First-principles data

Formula & Method & Remark & Segregation energy from the Ru lattice interior, most stable bulk site as reference (negative = stable segregation) [eV] \\
\hline
Mo diffusion along the (11-21)[1-100] symmetric tilt grain boundary in hcp Ru & RPBE & the same calculation in r2SCAN missed its lab check & -0.15 \\